Simulation summary

When the gas-phase dissociation GaMe2Cl⁻ → GaMeCl + CH3⁻ is calculated with ωB97M-V//ωB97X-D3(BJ) (remark: not checked against measurements), the dissociation energy at 0 K is 3.55 eV. We ran DFT (r2SCAN) on an In atom (bonded to 6 O at 2.09 to 2.41 Å) in underdense amorphous InGaZnO4 of density 5.53 g/cm³ (defect-free, quenched sample 4) (remark: such values missed their lab check, which had only other elements; a learned potential made the glass) and found that its quadrupole coupling C_Q of ¹¹⁵In is -145 MHz and its field-gradient asymmetry η is 0.49. We ran DFT (r2SCAN) on B on O's site in hexagonal La2O3 (P-3m1) (on the 1a site with 6 La + 6 O neighbours at a mean 2.94 Å) and found that its distance from the B atom to its nearest neighbour, O (charge +5) is 1.38 Å, its displacement of the B atom from the lattice site (charge +5) is 0.81 Å, its distance from the B atom to its nearest neighbour, O (charge +1) is 1.43 Å, its displacement of the B atom from the lattice site (charge +1) is 0.21 Å, its distance from the B atom to its nearest neighbour, La (charge -2) is 2.73 Å and its displacement of the B atom from the lattice site (charge -2) is 0.00 Å. We ran harmonic transition-state theory on optB88-vdW//rev-vdW-DF2 on the reaction CH* → C* + H* on W(110) (remark: the same calculation in rev-vdW-DF2 missed its lab check on barriers) and found that its log10 of the forward rate constant in s⁻¹ (200 °C) is 0.0, its log10 of the forward rate constant in s⁻¹ (300 °C) is 2.3, its log10 of the forward rate constant in s⁻¹ (400 °C) is 4.0 and its log10 of the backward rate constant in s⁻¹ (300 °C, per site at unit coverages) is 3.4. We ran RPBE//r2SCAN+rVV10 on the etch step (*Si)2(*SiH)SiH + CF2(g) → (*Si)2SiH-CF2-*SiH (CF2 inserting into the Si-Si dimer bond) on Si(100)-(2×1), with one H on each dimer atom (1.18 nm² cell) (remark: r2SCAN+rVV10 missed its lab check on barriers) and found that its activation barrier (from the adsorbed state) is 0.57 eV, its transition-state energy (relative to the separated reactants) is 0.71 eV, its reverse barrier is 2.47 eV and its overall barrier (largest rise from any state to a later one) is 0.71 eV. We ran PBE0-D3(BJ)/SMD//B3LYP-D4 on the aqueous cleavage of the B-O bond of [B(OH)F2-OSiH3]⁻ (a cluster model of borosilicate glass) by HF (3 further explicit waters, etchant at 1 mol/L, dissociative path) (remark: this method missed its lab check; no saddle was found, so a constrained structure stands in for it) and found that its Gibbs energy of the second transition state relative to the separated reactants (B-F forms, 25 °C) is 71.1 kJ/mol. When the (As(Ge) + Vac(O)) complex in argutite (germania) (charge +1, atom: As with 5 O at 1.90 to 2.03 Å, part of the defect) is calculated with r2SCAN ΔSCF (remark: such values missed their lab check), the core-level As 3d binding-energy shift (relative to As on Ge's site at charge +1) is -1.46 eV, the initial-state part of the As 3d shift (relative to As on Ge's site at charge +1) is -1.61 eV and the final-state (screening) part of the As 3d shift (relative to As on Ge's site at charge +1) is 0.15 eV. When the dissociative (e,2e) reaction of gas-phase IrO leading to O⁺ and atomic Ir is calculated with PBE0-D3(BJ)//ωB97X-D3(BJ) (remark: not checked against measurements; includes a large, rough spin-orbit shift; a ground state's spin is unsure), the thermochemical threshold energy at 0 K is 18.40 eV. When the reaction of Sn(OH)2(CH3)(OSn(OH)2(CH3)) with HF in water to yield SnF(OH)2(CH3) and Sn(OH)3(CH3) (undissociated molecules at 1 mol/L in pure water, no explicit solvent) is calculated with DLPNO-CCSD(T)/CBS//B3LYP-D4 plus ωB97M-V/SMD solvation (remark: checked against only a few measurements; the continuum hydrates HF too weakly), the Gibbs energy of reaction at 25 °C is -39.0 kJ/mol. We ran r2SCAN ΔSCF on r2SCAN+rVV10 geometries on a C atom (in C2H5N; bonded to 2 H and N, and to Ru of the surface) of reacted Ta(NMe2)5 (split into C8H24N4Ta (on Al and Ru), C2H5N (on Al and Ru) and H (on Ru)) on clean RuAl(110) surface (coverage 1.00 per nm²) (remark: its lab check passed, but had no case like this; other products may be lower) and found that its core-level C 1s binding energy (from the Fermi level, calibrated to one measured line) is 284.81 eV. When [Ge(HO2)2(OH)3]− in water (trigonal bipyramidal, singlet, ligand bound by 2 O, protonated at O ×2; ligand, in any protonation state: peroxide) is calculated with B3LYP-D4/C-PCM with no outer waters, the highest harmonic wavenumber is 3790 cm-1. We ran PBE0-D3(BJ)//ωB97X-D3(BJ) on the gas-phase dissociative electron attachment e⁻ + SnCl3(OiPr) → SnCl2(OiPr)⁻ + Cl (remark: not checked against measurements) and found that its thermochemical threshold energy at 0 K is -0.19 eV. When the reaction Hhfac* → hfac* + H* on Rh(211) (Hhfac: hexafluoroacetylacetone (enol), hfac: hexafluoroacetylacetonate) is calculated with r2SCAN+rVV10//rev-vdW-DF2 (remark: the same calculation in rev-vdW-DF2 missed its lab check; the slab's lower magnetic state isn't used), the activation barrier from the adsorbed reactant is 0.97 eV and the energy of the transition state relative to the gas-phase reactant is -1.80 eV. When gaseous CoCp(C2H4) (name: (cyclopentadienyl)(ethylene)cobalt) is calculated with ωB97M-V without VV10//ωB97X-D3(BJ) (remark: not checked against measurements), the mean static electronic polarizability is 16.0 Å³. We ran PBEsol on HSE06 geometries on the (C(Si) + O(i)) complex in alpha-quartz silicon dioxide (charge -1, spin 1/2, about C1 symmetry, nucleus: Si with 4 O at 1.58 to 1.63 Å, 3.59 Å from the atom with the most spin) (remark: this charge is never the stable one) and found that its net spin on the atom (in its Voronoi cell) is 0.002 electrons. When gas-phase Si2H6 activation by IrCl(CO)3 through oxidative addition to yield Ir(SiH3)2Cl(CO)3 is calculated with transition-state theory with Eckart tunneling on PW6B95-D3(BJ)//ωB97X-D3(BJ) (remark: the same calculation in ωB97M-V missed its lab check on rates; may be far slower at low pressure), the log10 of the rate constant in cm³ molecule⁻¹ s⁻¹ (100 °C, high-pressure limit) is -20.7, the log10 of the rate constant in cm³ molecule⁻¹ s⁻¹ (200 °C, high-pressure limit) is -19.4, the log10 of the rate constant in cm³ molecule⁻¹ s⁻¹ (300 °C, high-pressure limit) is -18.6 and the log10 of the rate constant in cm³ molecule⁻¹ s⁻¹ (400 °C, high-pressure limit) is -17.9.